{"compound": "FeCrCu4Si2Se8", "space_group": "Amm2, orthorhombic", "method": "DFT-HSE06", "total magnetic moment per atom [μB per atom]": 0.50}
{"compound": "RhMnP", "space_group": "Pnma, orthorhombic", "system": "(0 0 1) surface plane, 10.5 Å thick layer", "method": "DFT-PBEsol", "total magnetic moment per atom [μB per atom]": 1.07}